Relaxed structures from a DFT study of randomly placed W atoms on Ru sites in Ru (P63/mmc); 3.1 per 100 lattice sites

They can include metastable forms, forms that only their symmetry keeps from distorting, and reference structures, such as a clean host or a free molecule. Many lattices were held, and may come from another functional. Learned potentials proposed many of the starting structures, and made any amorphous part.

A periodic cell (186 Ru and 6 W atoms), relaxed in PBEsol with the lattice free:
192
Lattice="5.382 -9.322 -8.4915 10.7636 0 8.4914 -5.3821 -9.3224 8.4918" pbc="T T T"
Ru 5.363 -10.883 -5.317
Ru 4.037 -8.545 -5.316
Ru 6.728 -8.53 -5.309
Ru 2.687 -12.432 -3.184
Ru 5.38 -12.447 -3.181
Ru 4.023 -10.091 -3.184
W 6.721 -10.116 -3.237
Ru 9.425 -10.078 -3.171
Ru 2.696 -7.766 -3.195
Ru 5.368 -7.765 -3.189
Ru 8.087 -7.761 -3.188
Ru 4.033 -5.432 -3.191
Ru 2.689 -15.529 -1.062
Ru 1.344 -13.208 -1.061
Ru 4.037 -13.213 -1.056
Ru 6.726 -13.202 -1.06
Ru 2.69 -10.88 -1.061
Ru 5.363 -10.88 -1.052
Ru 10.764 -10.874 -1.069
Ru 1.347 -8.552 -1.066
Ru 4.03 -8.559 -1.06
Ru 9.434 -8.546 -1.051
Ru 12.111 -8.535 -1.053
Ru 2.7 -6.223 -1.063
Ru 5.379 -6.198 -1.064
Ru 8.079 -6.197 -1.063
W 1.346 -3.883 -1.059
Ru 4.04 -3.887 -1.07
Ru 8.085 -10.886 -1.047
W 6.733 -8.529 -1.008
Ru 2.698 -17.085 1.048
Ru 5.384 -3.11 1.043
Ru -0.006 -17.09 1.052
Ru 1.344 -14.761 1.06
Ru 4.035 -14.759 1.063
Ru 6.728 -14.758 1.064
Ru 0.005 -12.43 1.059
Ru 2.694 -12.437 1.062
Ru 5.384 -12.435 1.071
Ru 8.072 -12.434 1.073
Ru 10.754 -12.423 1.072
Ru 1.343 -10.115 1.06
Ru 4.036 -10.102 1.071
Ru 6.728 -10.114 1.065
Ru 9.421 -10.094 1.074
Ru 12.104 -10.102 1.07
Ru 14.8 -10.085 1.063
W -0.004 -7.773 1.064
Ru 2.703 -7.765 1.066
Ru 5.373 -7.761 1.08
Ru 8.086 -7.76 1.08
Ru 10.766 -7.771 1.065
Ru 13.456 -7.763 1.059
Ru 1.363 -5.442 1.078
Ru 4.031 -5.437 1.061
Ru 6.736 -5.44 1.053
Ru 9.417 -5.439 1.055
Ru -0.004 -3.104 1.067
Ru 2.697 -3.101 1.057
Ru 1.343 -0.776 1.063
Ru 4.041 -17.855 3.179
Ru 0 -15.532 3.174
Ru 2.686 -15.527 3.175
Ru 5.38 -15.533 3.184
Ru 8.077 -15.531 3.185
Ru -1.342 -13.209 3.171
Ru 1.349 -13.211 3.183
Ru 4.037 -13.206 3.187
Ru 6.727 -13.202 3.186
Ru 9.415 -13.212 3.191
Ru 12.11 -13.205 3.186
Ru 0.002 -10.876 3.185
Ru 2.689 -10.879 3.189
Ru 5.374 -10.877 3.193
Ru 8.078 -10.877 3.193
Ru 10.763 -10.877 3.182
Ru 13.453 -10.876 3.186
Ru -1.355 -8.551 3.19
Ru 4.033 -8.559 3.192
Ru 6.726 -8.551 3.181
Ru 9.422 -8.551 3.193
Ru 1.351 -8.549 3.193
Ru 12.11 -8.548 3.185
Ru -0.008 -6.21 3.205
Ru 2.695 -6.223 3.198
Ru 5.389 -6.212 3.194
Ru 8.074 -6.214 3.194
Ru 10.762 -6.219 3.174
Ru 13.459 -6.214 3.174
Ru -1.355 -3.894 3.194
Ru 1.347 -3.885 3.177
Ru 4.025 -3.898 3.191
Ru 6.732 -3.897 3.175
Ru 9.425 -3.891 3.165
Ru 2.686 -1.567 3.169
W 5.388 -1.554 3.186
Ru 5.378 -17.086 5.305
Ru 8.074 -17.081 5.303
Ru 1.344 -14.763 5.304
Ru 4.04 -14.755 5.302
Ru 6.73 -14.756 5.307
Ru 9.421 -14.754 5.308
Ru 12.108 -14.764 5.306
Ru -2.676 -12.428 5.292
Ru -0.001 -12.428 5.302
Ru 2.694 -12.428 5.309
Ru 5.383 -12.431 5.307
Ru 8.072 -12.432 5.311
Ru 10.761 -12.432 5.306
Ru -1.34 -10.101 5.311
Ru 1.34 -10.105 5.313
Ru 4.042 -10.096 5.312
Ru 6.725 -10.104 5.303
Ru 9.422 -10.11 5.305
Ru 12.097 -10.105 5.301
Ru -2.691 -7.756 5.312
Ru 0.002 -7.774 5.298
Ru 2.692 -7.773 5.318
Ru 5.375 -7.771 5.309
Ru 8.07 -7.769 5.304
Ru 10.764 -7.771 5.316
Ru 6.731 -5.456 5.313
Ru 9.415 -5.451 5.301
Ru -1.359 -5.446 5.315
Ru 1.349 -5.439 5.319
Ru 4.038 -5.445 5.311
Ru 12.114 -5.448 5.288
Ru 2.689 -3.124 5.309
Ru 5.369 -3.109 5.32
W 8.068 -3.106 5.301
Ru 10.773 -3.093 5.288
Ru 6.729 -0.764 5.319
Ru 9.413 -17.861 7.427
Ru 5.385 -15.531 7.428
Ru 8.077 -15.536 7.428
Ru 10.765 -15.53 7.428
Ru 1.358 -13.205 7.418
Ru 4.038 -13.199 7.429
Ru 6.729 -13.206 7.431
Ru 9.417 -13.208 7.431
Ru -2.697 -10.867 7.419
Ru 0.003 -10.872 7.436
Ru 2.697 -10.879 7.424
Ru 5.384 -10.879 7.429
Ru 8.076 -10.875 7.43
Ru 10.759 -10.88 7.432
Ru 9.412 -8.56 7.422
Ru -4.038 -8.545 7.432
Ru -1.338 -8.536 7.421
Ru 1.342 -8.536 7.424
Ru 4.034 -8.547 7.43
Ru 6.719 -8.547 7.428
Ru -0.004 -6.22 7.432
Ru 2.692 -6.215 7.434
Ru 5.378 -6.218 7.439
Ru 8.075 -6.215 7.432
Ru 10.744 -6.216 7.42
Ru 4.032 -3.891 7.447
Ru 6.719 -3.886 7.449
Ru 9.406 -3.9 7.439
Ru 8.076 -1.549 7.444
Ru 10.762 -1.539 7.427
Ru 6.73 -14.76 9.549
Ru 9.416 -14.761 9.549
Ru 5.387 -12.424 9.543
Ru -1.351 -10.088 9.54
Ru 1.348 -10.095 9.536
Ru 4.043 -10.097 9.543
Ru 6.729 -10.099 9.549
Ru 0.002 -7.765 9.549
Ru 8.068 -3.101 9.545
Ru 2.69 -12.427 9.56
Ru 8.069 -12.434 9.55
Ru 9.419 -10.116 9.554
Ru 2.695 -7.765 9.55
Ru 5.373 -7.771 9.554
Ru 8.059 -7.763 9.551
Ru 4.035 -5.44 9.56
Ru 6.73 -5.445 9.564
Ru 9.401 -5.439 9.56
Ru 6.73 -13.208 11.678
Ru 2.706 -10.874 11.663
Ru 5.392 -10.868 11.665
Ru 8.066 -10.875 11.668
Ru 1.345 -8.528 11.674
Ru 4.035 -8.543 11.674
Ru 6.728 -8.543 11.681
Ru 5.381 -6.212 11.678
Ru 8.071 -6.218 11.675
Ru 4.051 -10.09 13.796
Ru 6.728 -10.1 13.798
Ru 5.379 -7.762 13.798

A periodic cell (186 Ru and 6 W atoms), relaxed in PBEsol with the lattice free:
192
Lattice="-8.0664 9.3145 -4.2466 -2.689 4.6565 12.7386 10.7712 9.3275 -0.0021" pbc="T T T"
Ru -6.721 8.532 -3.184
Ru -5.375 10.869 -3.186
Ru -2.679 10.862 -3.182
Ru -4.028 13.178 -3.185
Ru -1.341 13.203 -3.188
Ru 0.014 15.516 -3.194
Ru 2.696 15.54 -3.192
Ru 1.366 17.874 -3.195
Ru -4.033 5.435 -1.078
Ru -1.341 5.436 -1.063
Ru 1.331 5.426 -1.065
Ru -5.37 7.762 -1.055
Ru -2.691 7.765 -1.068
Ru -0.012 7.757 -1.066
W 2.683 7.775 -1.065
Ru -6.712 10.095 -1.068
Ru -4.036 10.098 -1.072
Ru -1.338 10.093 -1.063
Ru 1.351 10.119 -1.064
Ru 4.035 10.121 -1.067
Ru 6.741 10.103 -1.072
Ru -5.378 12.419 -1.059
Ru -2.678 12.42 -1.06
Ru 0.002 12.436 -1.064
Ru 2.698 12.42 -1.072
Ru 5.397 12.439 -1.058
Ru 8.089 12.431 -1.078
Ru -1.329 14.75 -1.058
Ru 1.361 14.761 -1.066
Ru 4.043 14.77 -1.08
Ru 0.024 17.073 -1.073
Ru 2.705 17.083 -1.073
Ru 4.055 8.555 1.044
Ru 5.389 10.871 1.048
Ru 8.087 10.874 1.049
Ru 4.036 13.21 1.047
Ru 6.746 13.209 1.05
Ru -0.006 1.544 1.062
Ru -1.342 3.879 1.06
Ru 1.346 3.864 1.063
Ru -2.696 6.209 1.057
Ru -0.01 6.218 1.063
W 2.692 6.186 1.121
Ru 5.401 6.219 1.062
Ru -6.725 8.537 1.052
Ru -4.032 8.546 1.054
Ru -1.34 8.539 1.059
Ru 6.734 8.548 1.074
Ru 1.329 8.55 1.071
Ru -8.068 10.866 1.06
Ru -5.373 10.872 1.065
Ru -2.685 10.866 1.056
Ru -0.001 10.875 1.063
Ru 2.694 10.873 1.065
Ru -6.714 13.188 1.076
Ru -4.036 13.182 1.073
Ru -1.341 13.204 1.061
Ru 1.355 13.199 1.058
Ru -2.679 15.525 1.067
Ru 0.01 15.515 1.063
Ru 2.7 15.538 1.058
Ru 5.399 15.524 1.053
W -1.335 17.861 1.061
Ru 1.367 17.873 1.053
Ru 0.009 3.103 3.19
Ru -4.014 5.438 3.186
Ru -1.341 5.439 3.187
Ru 1.339 5.426 3.207
Ru 4.058 5.423 3.203
W -5.374 7.765 3.186
Ru -2.671 7.763 3.185
Ru 0.004 7.76 3.194
Ru 2.692 7.776 3.185
Ru 5.382 7.762 3.186
Ru -6.718 10.109 3.183
Ru -4.03 10.112 3.186
Ru -1.344 10.09 3.18
Ru 1.356 10.105 3.186
Ru 4.032 10.095 3.191
Ru 6.751 10.1 3.168
Ru 9.422 10.102 3.182
Ru -8.07 12.426 3.187
Ru -5.377 12.422 3.19
Ru -2.675 12.425 3.186
Ru 0.001 12.434 3.185
Ru 2.686 12.412 3.183
W 5.394 12.433 3.18
Ru 8.102 12.418 3.182
Ru -4.025 14.756 3.186
Ru -1.342 14.752 3.181
Ru 1.357 14.756 3.182
Ru 4.028 14.772 3.177
Ru -2.683 17.078 3.199
Ru 0.015 17.091 3.187
Ru 2.688 17.089 3.18
Ru 1.361 19.416 3.179
Ru -1.343 3.886 5.312
Ru -2.688 6.215 5.31
Ru -0.005 6.215 5.319
Ru 2.692 6.213 5.309
Ru -4.025 8.546 5.315
Ru -1.337 8.539 5.311
Ru 1.339 8.541 5.314
Ru 4.034 8.547 5.312
Ru -8.067 10.867 5.31
Ru -5.375 10.869 5.307
Ru -2.683 10.872 5.304
Ru 0.001 10.87 5.304
Ru 2.693 10.863 5.302
Ru 5.374 10.878 5.322
Ru 8.093 10.884 5.306
Ru -9.412 13.198 5.314
Ru -6.72 13.197 5.307
Ru -4.032 13.199 5.304
Ru -1.342 13.209 5.301
Ru 1.351 13.201 5.31
Ru 4.039 13.224 5.304
Ru 6.747 13.21 5.313
Ru -5.372 15.524 5.307
Ru -2.683 15.53 5.313
Ru -0.002 15.529 5.302
Ru 2.71 15.54 5.296
Ru 5.393 15.529 5.313
Ru -4.023 17.856 5.316
Ru -1.336 17.86 5.3
Ru 1.356 17.872 5.312
Ru 4.042 17.872 5.311
Ru 0.025 20.192 5.311
Ru -1.341 5.435 7.436
Ru 1.35 5.44 7.436
Ru -5.374 7.763 7.421
Ru -2.685 7.761 7.438
Ru 0.005 7.762 7.438
Ru 2.694 7.766 7.432
Ru -6.714 10.102 7.434
Ru -4.03 10.101 7.434
Ru -1.345 10.095 7.424
Ru 1.355 10.101 7.422
Ru 4.042 10.098 7.439
Ru 6.738 10.112 7.446
Ru -8.062 12.423 7.434
Ru -5.377 12.421 7.429
Ru -2.686 12.419 7.423
Ru -0.005 12.42 7.427
Ru 2.715 12.412 7.416
Ru 5.394 12.434 7.419
Ru 8.091 12.43 7.44
Ru -6.714 14.748 7.431
Ru -4.028 14.754 7.429
Ru -1.334 14.761 7.418
Ru 1.36 14.779 7.41
Ru 4.046 14.769 7.438
Ru 6.747 14.764 7.445
Ru -5.369 17.071 7.429
Ru -2.675 17.085 7.432
Ru 0.012 17.087 7.425
Ru 2.704 17.089 7.436
Ru -1.324 19.416 7.424
Ru 1.359 19.419 7.43
Ru 0.019 21.746 7.428
Ru -1.342 8.533 9.548
Ru 1.346 8.539 9.548
Ru -2.685 10.872 9.548
Ru 2.696 10.861 9.544
Ru -4.035 13.202 9.547
Ru -1.359 13.215 9.539
W 1.372 13.216 9.489
Ru -0.005 15.538 9.549
Ru -1.333 17.868 9.544
Ru 4.054 17.872 9.544
Ru -2.682 6.212 9.556
Ru 0.003 6.21 9.558
Ru -4.029 8.54 9.551
Ru -8.065 10.869 9.552
Ru -5.38 10.868 9.552
Ru 0.008 10.854 9.556
Ru 5.384 10.878 9.562
Ru -6.722 13.193 9.552
Ru 4.064 13.21 9.557
Ru 6.743 13.204 9.554
Ru -2.684 15.53 9.551
Ru 2.714 15.549 9.551
Ru 5.394 15.537 9.55
Ru 1.355 17.865 9.55
Ru -1.34 5.433 11.682
Ru -2.687 7.755 11.677
Ru 0.005 7.766 11.678
Ru 1.369 10.092 11.672
Ru 4.043 10.099 11.676
Ru 2.714 12.415 11.677
Ru 5.4 12.429 11.677
Ru 6.742 14.761 11.672

A periodic cell (186 Ru and 6 W atoms), relaxed in PBEsol with the lattice free:
192
Lattice="1.3455 -2.3298 12.7264 -12.1247 -6.9995 -0.0001 6.7232 -11.6439 -4.2407" pbc="T T T"
Ru -5.4 -17.084 -3.2
Ru -2.706 -17.082 -3.174
Ru -4.047 -14.756 -3.175
Ru -1.371 -14.75 -3.188
Ru 1.332 -14.748 -3.171
Ru -0.018 -12.431 -3.196
Ru 2.68 -12.419 -3.205
Ru 5.382 -12.425 -3.188
Ru 4.026 -10.088 -3.163
Ru -4.051 -17.863 -1.06
Ru -5.395 -15.527 -1.062
Ru -2.708 -15.529 -1.059
Ru -0.027 -15.53 -1.07
Ru -6.744 -13.203 -1.062
Ru -4.047 -13.204 -1.055
Ru -1.357 -13.203 -1.058
Ru 1.325 -13.197 -1.072
W 4.024 -13.197 -1.055
Ru -8.081 -10.88 -1.057
Ru -5.395 -10.872 -1.067
Ru -2.701 -10.87 -1.069
Ru -0.01 -10.872 -1.064
Ru 2.675 -10.857 -1.072
Ru 5.39 -10.855 -1.071
Ru -4.054 -8.553 -1.061
Ru -6.744 -8.548 -1.069
Ru -1.336 -8.546 -1.08
Ru 1.342 -8.534 -1.063
Ru 4.041 -8.525 -1.067
Ru -2.694 -6.194 -1.082
Ru 0.001 -6.213 -1.066
Ru 2.69 -6.203 -1.061
Ru 1.347 -3.877 -1.062
W -2.685 -7.759 1.009
Ru -4.066 -5.44 1.045
Ru -2.694 -3.115 1.044
Ru -5.396 -17.078 1.054
Ru -2.697 -17.092 1.056
Ru -6.733 -14.752 1.061
Ru -4.058 -14.76 1.065
Ru -1.376 -14.754 1.062
W 1.33 -14.756 1.057
Ru -8.09 -12.433 1.061
Ru -5.402 -12.429 1.062
Ru -2.708 -12.428 1.062
Ru -0.021 -12.427 1.064
Ru 2.686 -12.43 1.074
Ru 5.382 -12.429 1.067
Ru -9.434 -10.102 1.06
Ru -6.741 -10.098 1.061
Ru -4.05 -10.117 1.058
Ru -1.367 -10.107 1.059
Ru 1.325 -10.085 1.062
W 4.03 -10.096 1.061
Ru -10.783 -7.782 1.066
Ru -8.095 -7.774 1.057
Ru -5.409 -7.764 1.056
Ru 0.008 -7.76 1.059
Ru 2.681 -7.755 1.058
Ru -6.736 -5.45 1.053
Ru -1.338 -5.426 1.056
Ru 1.337 -5.432 1.061
Ru 0.003 -3.101 1.055
Ru -4.049 -17.854 3.179
Ru -1.357 -17.868 3.188
Ru -5.402 -15.537 3.186
Ru -2.703 -15.536 3.182
Ru -0.022 -15.536 3.192
Ru 2.686 -15.536 3.2
Ru -6.747 -13.212 3.187
Ru -4.049 -13.209 3.182
Ru -1.35 -13.207 3.182
Ru 1.337 -13.201 3.2
Ru 4.03 -13.196 3.17
Ru 6.72 -13.21 3.183
Ru -8.083 -10.884 3.18
Ru -5.406 -10.885 3.182
Ru -2.689 -10.88 3.186
Ru -0.01 -10.872 3.187
Ru 2.682 -10.872 3.204
Ru 5.388 -10.868 3.2
Ru -6.757 -8.553 3.182
W -4.059 -8.557 3.234
Ru -1.337 -8.558 3.184
Ru -9.436 -8.549 3.184
Ru 1.35 -8.538 3.184
Ru 4.04 -8.525 3.19
Ru -8.081 -6.222 3.179
Ru -5.391 -6.208 3.184
Ru -2.698 -6.202 3.184
Ru -0.005 -6.219 3.178
Ru 2.692 -6.211 3.182
Ru -4.048 -3.9 3.17
Ru -1.329 -3.888 3.18
Ru 1.35 -3.88 3.178
Ru 0.018 -1.56 3.181
W -4.056 -19.42 5.305
Ru -5.409 -17.077 5.314
Ru -2.695 -17.081 5.309
Ru -0.018 -17.092 5.315
Ru -6.745 -14.76 5.312
Ru -4.053 -14.76 5.305
Ru -1.362 -14.751 5.312
Ru 1.33 -14.756 5.294
Ru 4.033 -14.752 5.308
Ru -8.09 -12.44 5.303
Ru -5.402 -12.433 5.307
Ru -2.705 -12.431 5.305
Ru -0.017 -12.433 5.316
Ru 2.68 -12.433 5.315
Ru 5.358 -12.421 5.314
Ru -9.438 -10.111 5.293
Ru -6.743 -10.108 5.306
Ru -4.052 -10.125 5.322
Ru -1.363 -10.1 5.312
Ru 1.33 -10.086 5.314
Ru 4.031 -10.093 5.295
Ru -10.782 -7.779 5.316
Ru -8.09 -7.779 5.302
Ru -5.416 -7.77 5.322
Ru -2.684 -7.769 5.302
Ru 0 -7.769 5.312
Ru 2.682 -7.766 5.313
Ru -6.744 -5.459 5.305
Ru -4.051 -5.461 5.313
Ru -1.347 -5.443 5.31
Ru 1.338 -5.438 5.302
Ru -2.682 -3.117 5.311
Ru 0.011 -3.12 5.295
Ru -4.047 -17.854 7.434
Ru -1.363 -17.866 7.428
Ru -5.396 -15.532 7.427
Ru -2.704 -15.53 7.43
Ru -0.011 -15.532 7.423
Ru 2.679 -15.531 7.416
Ru -6.74 -13.206 7.428
Ru -4.05 -13.208 7.425
Ru -1.353 -13.2 7.423
Ru 1.335 -13.205 7.421
Ru 4.034 -13.19 7.414
Ru 6.714 -13.196 7.427
Ru -8.086 -10.882 7.424
Ru -5.404 -10.881 7.433
Ru -2.692 -10.875 7.436
Ru -0.009 -10.872 7.429
Ru 2.689 -10.868 7.42
Ru 5.38 -10.868 7.427
Ru -9.425 -8.557 7.419
Ru -6.741 -8.556 7.431
Ru -1.346 -8.552 7.431
Ru -4.04 -8.547 7.413
Ru 1.347 -8.542 7.424
Ru 4.037 -8.538 7.423
Ru -5.387 -6.212 7.434
Ru -2.702 -6.212 7.428
Ru -0.004 -6.213 7.422
Ru 2.691 -6.21 7.426
Ru -1.339 -3.886 7.436
Ru 1.352 -3.886 7.424
Ru -5.4 -17.09 9.547
Ru -6.746 -14.758 9.546
Ru -4.051 -14.762 9.545
Ru -1.361 -14.757 9.546
Ru -8.083 -12.441 9.546
Ru -5.396 -12.437 9.547
Ru -2.702 -12.439 9.542
Ru -0.017 -12.433 9.538
Ru 2.677 -12.418 9.533
Ru -9.433 -10.12 9.541
Ru -6.746 -10.103 9.547
Ru -4.052 -10.097 9.537
Ru 1.342 -10.089 9.535
Ru 4.026 -10.093 9.534
Ru -8.076 -7.768 9.549
Ru -5.387 -7.775 9.544
Ru -2.71 -7.771 9.531
Ru 0.005 -7.769 9.535
Ru 2.686 -7.768 9.543
Ru -1.356 -5.446 9.545
Ru 1.342 -5.436 9.541
Ru -0.003 -3.127 9.545
Ru -1.357 -10.099 9.554
Ru -4.048 -5.449 9.559
Ru -8.088 -10.883 11.665
Ru -9.419 -8.557 11.671
Ru -6.736 -8.55 11.666
Ru -4.038 -8.546 11.656
Ru -5.388 -6.215 11.668
Ru -2.704 -6.216 11.66
Ru 0.007 -6.208 11.65
Ru -1.345 -3.888 11.677
Ru 1.354 -3.882 11.656
